Calculated properties

## ordered Ga0.5Al0.5Bi in No. 156, uniaxial [0001] strain of -2.4%
DFT-PBE results
remark: doubtful: the k-mesh, or the interpolation on it, may be too coarse
density of states within about 0.2 eV of the Fermi level: 0.048 states/eV per atom

## MnCo2Au in No. 25
DFT (LDA) results
remark: doubtful: it includes the strain energy of another functional's geometry
energy of formation: 0.28 eV per atom

## rock-salt YSe in No. 225
DFT-PBE results
density of states within about 0.2 eV of the Fermi level: 0.522 states/eV per atom
mean Fermi velocity: 8.101 10⁵ m/s
shear modulus (Hill average): 30.03 GPa
Young's modulus (Hill average): 79.95 GPa
elastic constant C11: 191.1 GPa
elastic constant C12: 22.88 GPa

## ordered Ge0.5SiSn0.5C in No. 44
DFT-r2SCAN results
density of states within about 0.2 eV of the Fermi level: 0.247 states/eV per atom

## Ga5InN6 in No. 156, +1% (0001) biaxial strain
DFT-PBE results
volume: 12.6 Å³ per atom

## ScInCrO5 in Cmc21
PBE+U results
volume: 13.1 Å³ per atom

## ordered AlP0.5Sb0.5 in No. 160, +2% (0001) biaxial strain
HSE06@PBE results
calculated band gap: 0.93 eV

## WGeSi in No. 107, +2% (001) biaxial strain
PET-OMat-S (machine-learned potential) results
energy relative to the unstrained cell: 14.66 meV/atom
mean in-plane stress, positive in tension: 7.829 GPa

## TiSn2S4Se2 in No. 164, +1.6% (0001) biaxial strain
PBE+D3(BJ) results
calculated band gap: 0.23 eV

## B1 HfC
LAK results
density of states within about 0.2 eV of the Fermi level: 0.110 states/eV per atom

## LiHAs2O6 in No. 155
DFT-PBE results
calculated band gap: 0.91 eV

## Ti3NiSi4 in Pm, +2.25% biaxial strain in the (001) plane
AM05 results
density of states within about 0.2 eV of the Fermi level: 0.501 states/eV per atom

## cubic perovskite BaRuO3, applied [110]–[001] shear of +2.25%
revTPSS results
density of states within about 0.2 eV of the Fermi level: 0.362 states/eV per atom
spin polarisation near the Fermi level: -21.78 %
largest spin moment on one atom: 1.471 μB

## PtNiCu3 in No. 156
SCAN results
remark: doubtful
density of states within about 0.2 eV of the Fermi level: 0.770 states/eV per atom

## ordered PbZr0.5Ti0.5O3 in No. 38, uniaxial [100] strain of +1%
SevenNet-l3i5 (machine-learned potential) results
volume: 14.4 Å³ per atom

## SnGeSi2O8 in Immm
PBE0@PBE results
calculated smallest direct gap: 5.264 eV

## ordered BaZr0.5Ti0.5O3 in No. 123, uniaxial [110] strain of +1.5%
rigid-ion Morse (force field) results
volume: 14.0 Å³ per atom

## AlGe2TaO6 in No. 123, under 5 GPa pressure
HSE06@PBE results
calculated smallest direct gap: 2.364 eV

## Sn3S2Se4 in No. 12, C2/m site ordering, fraction of unlike pairs = 33%
PET-OMat-S+D3(BJ) (machine-learned potential) results
volume: 24.8 Å³ per atom

## PbCl2, atomically thin sheet
DFT-PBEsol results
calculated smallest direct gap: 3.579 eV

## Na2SrSnO4 in No. 187, uniaxial [0001] strain of +0.8%
DFT-PBE results
lattice constant a: 4.033 Å
lattice constant c: 9.446 Å
density: 3.947 g/cm³
mean distance to the nearest neighbour: 2.193 Å
shortest distance from Sn to its first shell of neighbours: 1.958 Å
longest distance from Sn to its first shell of neighbours: 1.958 Å

## PbZnSSe in No. 187
DFT (LDA) results
hole mass (harmonic mean over directions): 1.173 m_e

## AuInF4 in No. 65
MACE-MPA-0+D3(BJ) (machine-learned potential) results
volume: 17.7 Å³ per atom

## Ti2ZrCN2 in No. 139, -3% (110) biaxial strain
DFT-PBEsol results
volume: 10.1 Å³ per atom